Computed values

Crystal; Symmetry; System; Method; Calculated band-gap energy [eV]
Zn₂BeTe₂Se; Cm, no. 8; -; mBEEF; 1.96
Mg7Zn; P-6m2; +1% uniaxial strain along [1-100]; HSE06 hybrid DFT; 0.00
Ni₂RhW; I4/mmm, no. 139; under biaxial strain of -1.5% in the (100) plane; WC; 0.00
RhCo3Ni2; Amm2; -; DFT (PBEsol); 0.00